Simulation summary

monoclinic zirconium(IV) oxide [P2_1/c], Li replacing Zr, charge -2, spin 1/2, about C1 symmetry, nucleus: Zr with 7 O at 2.05 to 2.25 Å, 2.23 Å from the atom with the most spin
functional: DD-PBE0 on HSE06 geometries
remark: this charge is never the stable one; the isotropic part lacks core polarization
⁹¹Zr dipolar hyperfine term T (A∥ = a_iso + 2T): 0.52 MHz